{"compound": "titanium(IV) oxide-II", "system": "(100) slab, 11.3 Å thick film", "method": "PBEsol", "mean distance to the nearest neighbour [Å]": 1.844, "distance between the film's outermost nuclei [Å]": 11.12, "shortest distance between two atoms [Å]": 1.766}
{"compound": "ordered Ta₀.₅Nb₀.₅", "space_group": "#221", "method": "PBE", "remark": "doubtful: it includes the strain energy of another functional's geometry", "energy of mixing from Nb and Ta in the Im-3m structure [meV/atom]": -0.023}
{"compound": "Bi₃Cl₃Pb₂Sr₂", "space_group": "#8", "method": "PET-MAD-S 1.6 (machine-learned potential)", "shear modulus (Hill average) [GPa]": 8.30, "Young's modulus (Hill average) [GPa]": 22.55, "highest zone-centre vibration of the computed cell [cm⁻¹]": 215.3, "Poisson's ratio (Hill average)": 0.359, "longitudinal speed of sound in a polycrystal [km/s]": 2.419, "transverse speed of sound in a polycrystal [km/s]": 1.135}
{"compound": "NbW4", "space_group": "I4/mmm", "system": "(110) surface, 4.5 Å film", "method": "PBEsol", "density of states within about 0.2 eV of the Fermi level [states/eV per atom]": 1.112}
{"compound": "ordered PtGe₀.₅Si₀.₅", "system": "thin (100)-oriented layer, film thickness ca. 8 Å, Miller indices {110} in the underlying tetragonal lattice, Ta substitution at the outermost Ge positions", "method": "r2SCAN", "work function [eV]": 4.72}
{"compound": "GePdTi", "space_group": "#157", "system": "neutral V_Ti, supercell of 27 atoms", "method": "PBEsol", "density of states within about 0.4 eV of the Fermi level [states/eV per atom]": 0.641}
{"compound": "NaLiSc2Te4", "space_group": "P4/mmm", "method": "PBEsol", "remark": "doubtful: the average over energy may be far from the value at the Fermi level itself, and can even change the other way", "density of states within about 0.4 eV of the Fermi level [states/eV per atom]": 0.239}
{"compound": "TaNbAl6", "space_group": "C2/m", "system": "Hg substituting for Al (next to 8 Al, 3 Nb and 1 Ta), 1 in 18", "method": "PBE", "density of states within about 0.4 eV of the Fermi level [states/eV per atom]": 0.222}
{"compound": "N₆Sc₅Y", "space_group": "#10", "system": "neutral V_N (site 3 of 4), 24-atom supercell, elemental reference states", "method": "rSCAN", "remark": "doubtful: it includes the strain energy of another functional's geometry", "formation energy [eV]": 4.05}
{"compound": "Pd2Ge", "space_group": "P31m", "system": "Ga substituting for Ge (site 1 of 2), 1 in 9", "method": "PBEsol", "substitution energy [eV]": -0.18}
{"compound": "CoFe₄Ni₂", "space_group": "#166", "method": "PBE", "formation energy [eV/atom]": 0.02}
{"compound": "ordered Mg₀.₅Zn₀.₅O", "space_group": "#187", "system": "(112̄0) slab, 8.8 Å thick film", "method": "PBE", "mean distance to the nearest neighbour [Å]": 1.990, "distance between the film's outermost nuclei [Å]": 7.188, "shortest distance between two atoms [Å]": 1.956}